Calculated properties

Ge at the (20-21)[1-210] symmetric tilt grain boundary of hcp Ru, solute on the Ru site 1.2 Å away from the interface plane, boundary area of 0.72 nm² per solute atom by r²SCAN (remark: this method missed its lab check) -> E_seg vs. substitutional solute in bulk Ru (E_seg < 0: segregation favored) -0.63 eV